Simulation summary

1. NbNi$_{3}$Se$_{5}$ [P2$_{1}$/m]: r2SCAN+rVV10 ρ$_{calc}$ 6.62 g cm⁻³, energy above the convex hull of competing phases 55 meV/atom, cohesive energy per atom 4.42 eV atom⁻¹, electronic density of states at the Fermi level N(E$_{F}$) 0.23 per eV per atom